formula  space group  case  method  remark  result
monoclinic strontium orthosilicate  -  Ag atom occupying a Si lattice site (Ag<sub>Si</sub>), substituted fraction x = 1/4  r2SCAN+D3(BJ)  doubtful: it includes the strain energy of another functional's geometry  substitution energy 12.9 eV
IrIn<sub>2</sub>BiO<sub>8</sub>(010) slab  Cmmm  3.5 Å slab  HSE06  not the ground state  average distance from each atom to its closest neighbor 1.998 Å; geometric slab thickness excluding atomic radii 2.502 Å; separation of the closest pair of atoms 1.917 Å
Y<sub>5</sub>Ru<sub>2</sub>O<sub>12</sub>  C2/m  -  r²SCAN  -  harmonic average of the effective mass of holes over crystal directions 2.696 m_e
Y5AuTe4  I4/m  (001) surface, slab thickness = 6.1 Å  PBEsol  -  computed E<sub>gap</sub> 0.0 eV
BaAuAl<sub>6</sub>  P4/mmm  neutral Al vacancy (V<sub>Al</sub>) (5-fold site), 32-atom simulation cell  r²SCAN  -  D(E) averaged from about 0.4 eV below to about 0.4 eV above E<sub>F</sub> 0.267 states/eV per atom
Ba<sub>5</sub>Bi<sub>3</sub>  P6<sub>3</sub>/mcm  Cs atom occupying a Ba lattice site (Cs<sub>Ba</sub>) (14-fold site), substituted fraction x = 1/20  r2SCAN+D3(BJ)-ATM  -  D(E) averaged from about 0.4 eV below to about 0.4 eV above E<sub>F</sub> 0.365 states/eV per atom
MnPt3O8  -  sheet  HISS  -  VBM depth below vacuum 9.1 eV
SrZrPI(11-20) slab  R3m  6.0 Å slab  PET-MAD-S 1.6 (machine-learned potential)  -  surface formation energy 0.6 J m-2
HfTi4Te10  P-3m1  -  rVV10  -  D(E) averaged from about 0.4 eV below to about 0.4 eV above E<sub>F</sub> 0.544 states/eV per atom
Ba2ZnO3  C2/c  Ru substituting for Zn, 1 in 4  WC  doubtful: a missing or small moment may come from starting with too little spin, or none  total spin moment m<sub>s</sub> of the cell 2 μ_B; largest on-site spin moment 1.421 μ_B
MoGe11N16  P2/m  -  HSE06  -  largest on-site spin moment 1.268 μ_B
ferrous pyrophosphate(010) slab  C2/m  4.0 Å slab  PBEsol+SOC  -  VBM depth below vacuum 5.0 eV
ZrNbAlC  P6<sub>3</sub>mc  -  LDA (VWN)  -  D(E) averaged from about 0.4 eV below to about 0.4 eV above E<sub>F</sub> 0.363 states/eV per atom
Sc8Se6TeS5  P2/m  -  r2SCAN+D3(BJ)  -  mean atomic volume 23 Å^3/atom
MgBi<sub>2</sub>  C2/m  -  PBEsol  -  mean atomic volume 28 Å^3/atom
Fe<sub>5</sub>Pt<sub>2</sub>Pd<sub>2</sub>Ni(110) slab  P4mm  5.6 Å slab  r²SCAN  -  magnetization M 1.9 μB per atom